the aqueous cleavage of the Si-Ge bond of SiH2(GeH3)-GeH3 (a cluster model of SiGe) by water, 3 further explicit waters, in pure water, associative path by B3LYP-D4/C-PCM (remark: this method missed its lab check; ωB97M-V's barriers for Ge and SiGe are far above those from measured etch rates) -> Gibbs free energy rise ΔG (25 °C, between the two barrier-defining points of ωB97M-V) 128.4 kJ mol⁻¹
ReH₂⁺ + H + 2e⁻ channel in electron ionization of gaseous ReH₃ by ωB97M-V//ωB97X-D3(BJ) (remark: not checked against measurements; a ground state's spin is unsure) -> thermodynamic energy threshold E_thr at 0 K 10.23 eV
a-InGaZnO (In:Ga:Zn = 1:3:2), O atom (neighbours Ga at 1.81 Å (which has 3 O), Ga at 1.90 Å (4 O), Zn at 2.09 Å (4 O); 2.7 Å from the defect) at an O vacancy (charge +2; the missing O was bonded to 2 Ga and 1 Zn; nearest metals Ga at 2.3 Å, Zn at 2.7 Å, Ga at 3.2 Å, Ga at 3.4 Å and Zn at 3.5 Å), 1 eV broadening, energies calibrated against the measured ZnO peak by LAK with a full core hole on r²SCAN geometries (remark: not checked against measurements; a learned potential made the glass) -> σ_peak (O K-edge absorption, 1st of 3 peaks) 0.32 Mb, σ_abs at O K-edge peak 2 of 3 1.10 Mb, O K-edge XANES intensity at the top of peak 3 of 3 (as a cross section) 0.39 Mb
amorphous In-Ga-Zn oxide (In:Ga:Zn = 1:4:1), O atom (bonded to 2 Ga and 1 Zn at 1.81 to 1.92 Å), defect-free, quenched sample 2 by HSE06 on r²SCAN geometries (remark: such values missed their lab check; a learned potential made the glass) -> C_Q (e²qQ/h) of ¹⁷O 5.02 MHz